Ru(CO)3 adsorbed on O-precovered Ru(0001) with 12.6 O atoms per nm², slab cell with a surface area of 1.59 nm²; r2SCAN+rVV10//rev-vdW-DF2 (remark: the same calculation in rev-vdW-DF2 missed its lab check on clean surfaces); ΔE_form (ref. Ru(s), CH4(g), H2O(g), H2(g)): 5.84 eV
SiH2N(CH3)2 adsorbed on the Si-terminated C54 TiSi2(111) surface; rev-vdW-DF2 (remark: this method missed its lab check); E_form using CH4, NH3, SiH4 and H2 gases as references: 0.35 eV
atomic O on acac-precovered Rh(111) (1.3 acac/nm²), 1.57 nm² cell, acac: acetylacetonate; RPBE//rev-vdW-DF2 (remark: the same calculation in rev-vdW-DF2 missed its lab check on clean surfaces); E_f (vs. H2O(g), H2(g)): 0.64 eV
CH3N(C)CH2 on Mo(110); RPBE//rev-vdW-DF2 (remark: the same calculation in rev-vdW-DF2 missed its lab check); E_f [CH4(g)/NH3(g)/H2(g) reference]: 3.81 eV
N on O's site in amorphous InGaZnO4 of low density (5.53 g/cm³), at an O site originally bonded to Zn at 1.98 Å, In at 2.15 Å, In at 2.40 Å, In at 2.40 Å, Fermi level at the conduction band minimum, against ½N2 and ½O2; HISS (remark: a learned potential made the glass; not checked against measurements, and a related check on crystals missed; one site in one model); formation energy in charge state +1: 4.94 eV; formation energy in charge state -1: 3.91 eV
N vacancy near the interface of a Si3N4 layer on the polar faces of Al0.25Ga0.75N, N-face (000-1) Al0.25Ga0.75N/a-Si3N4 interface 2, site 2.3 Å into the Si3N4, bonded to 3 Si, EF = E_VBM of Al0.25Ga0.75N, μ from N2 molecules; HISS (remark: one site in one model; the defect moves or rebonds away from this site; a lower state of another sort isn't counted; not converged with the cell's size; not checked against measurements); defect formation energy in charge state +2: -2.71 eV
interstitial H near the interface of amorphous ZrO2 on amorphous Al2O3, 2.8 Å into the amorphous ZrO2 from interface 1, bonded to 1 O at charge +1, bonded to 2 Zr at charge -1, Fermi level at the VBM of amorphous ZrO2, against H2 molecules; DFT-r2SCAN (remark: one site in one model; its depth differs with its charge; not checked against measurements); defect formation energy in charge state +1: -2.65 eV
cyclo[CH2CH2CH2CHCH2CH2CHCH]* on Ir(211); r2SCAN+rVV10//rev-vdW-DF2 (remark: the same calculation in rev-vdW-DF2 missed its lab check); E_f (vs. CH4(g), H2(g)): 5.34 eV
Ti(C2H4)Cl3 on Al-terminated Al3Ti(110); optB88-vdW//rev-vdW-DF2 (remark: the same calculation in rev-vdW-DF2 missed its lab check); ΔE_form (ref. Ti(s), CH4(g), HCl(g), H2(g)): -4.22 eV
SiCl(ads) on NiSi(111) with Ni/Si termination; optB88-vdW//rev-vdW-DF2 (remark: the same calculation in rev-vdW-DF2 missed its lab check); E_f [SiH4(g)/HCl(g)/H2(g) reference]: -1.77 eV
substitutional N on the O site in amorphous In-Ga-O (In:Ga = 1:2), on a threefold O site with Ga (1.81, 1.86 Å) and In (2.06 Å) neighbors in the defect-free host, Fermi energy at the conduction band edge, with respect to ½N2 and ½O2; DFT-r2SCAN (remark: a learned potential made the glass; not checked against measurements, and a related check on crystals missed; a single hole may be bound too weakly; one site in one model); formation energy in charge state 0: 4.60 eV
NH2(ads) on CoAl(110) with Al/Co termination; optB88-vdW//rev-vdW-DF2 (remark: the same calculation in rev-vdW-DF2 missed its lab check); E_f (vs. NH3(g), H2(g)): -0.66 eV
IrAl(110) slab, Al/Ir-terminated, with adsorbed atomic N; rev-vdW-DF2 (remark: this method missed its lab check); E_f (vs. NH3(g), H2(g)): 0.91 eV
interstitial molecular O2 in amorphous gallium zinc oxide (Ga:Zn = 2:1), site adjoining a void, optimized at q = 0 to O2 of spin multiplicity 3, one O with a 2.44 Å bond to Zn, the other with no M–O bond, εF at the CBM, chemical potential from O2 gas; HSE06 (relaxed in HSE06) (remark: a learned potential made the glass; not checked against measurements, and a related check on crystals missed; without dispersion; one site in one model); formation energy in charge state 0: 0.70 eV; formation energy in charge state -1: -0.24 eV; formation energy in charge state -2: -0.96 eV
interstitial oxygen in amorphous gallium zinc oxide (Ga:Zn = 1:5), at a site where it rests at charge 0 as a peroxide ion, with O bonded to Zn at 2.03 Å, Zn at 2.04 Å, Zn at 2.06 Å, and O bonded to Zn at 1.93 Å, Zn at 2.10 Å, Fermi level at the conduction band minimum, against ½O2; DFT-HSE06 (remark: a learned potential made the glass; not checked against measurements, and a related check on crystals missed; a single hole may be bound too weakly; one site in one model); formation energy in charge state -1: -0.05 eV
CHOH on Ni-terminated δ-Ni2Si(100), indexed with b < a < c; rev-vdW-DF2 (remark: this method missed its lab check); E_f [CH4(g)/H2O(g)/H2(g) reference]: 1.60 eV